Compound, Space group, Theory, Result, lab value
ZnGaSi2P4, "C2, No. 5", r²SCAN+rVV10, density 3.40 g/cm³; formation energy with respect to competing phases 33 meV atom⁻¹; cohesive energy 3.90 eV/atom, -
YScMnNiIr, "Cm, No. 8", DFT-r2SCAN, density 7.99 g/cm³; formation energy with respect to competing phases 47 meV atom⁻¹; cohesive energy 5.21 eV/atom; electronic DOS g(EF) 0.58 per eV per atom, -
barium sulfate (BaSO4), "P6222, No. 180", DFT-r2SCAN, density 3.32 g/cm³; formation energy with respect to competing phases 60 meV atom⁻¹; cohesive energy 5.09 eV/atom, "BaSO4 (Pnma): cohesive energy = 2929 kJ/mol (298 K, standard enthalpy of atomisation); BaSO4 (rhombic, Pnma): density = 4.5 g/cm³"
perovskite SrVO3, -, DFT-r2SCAN, density 5.47 g/cm³; formation energy with respect to competing phases -15 meV atom⁻¹; cohesive energy 6.04 eV/atom; electronic DOS g(EF) 0.27 per eV per atom, -
ZnGa2TiO6, "Cm, No. 8", DFT-r2SCAN, density 5.47 g/cm³; formation energy with respect to competing phases 39 meV atom⁻¹; cohesive energy 5.26 eV/atom, -
HgCd2BeTe4, P3, r²SCAN+rVV10, density 6.24 g/cm³; formation energy with respect to competing phases 44 meV atom⁻¹; cohesive energy 2.53 eV/atom, -
Y2ZrN2S2, "Pnma, No. 62", r²SCAN+rVV10, density 4.84 g/cm³; formation energy with respect to competing phases 10 meV atom⁻¹; cohesive energy 6.53 eV/atom, -
Zr2GeO2, "Amm2, No. 38", DFT-r2SCAN, density 6.64 g/cm³; formation energy with respect to competing phases 179 meV atom⁻¹; cohesive energy 6.60 eV/atom; electronic DOS g(EF) 0.14 per eV per atom, -